Calculated properties

We ran r2SCAN on hexagonal BaRh6Sb4 in P-6m2 and found that its plasma frequency is 3.10 eV, its rms Fermi velocity is 3.51 ×10⁵ m/s, its resistivity times mean free path is 20.1 ×10⁻¹⁶ Ω m², its lowest plasma frequency is 2.99 eV, its highest plasma frequency is 3.32 eV and its resistivity times mean free path along best axis is 17.9 ×10⁻¹⁶ Ω m².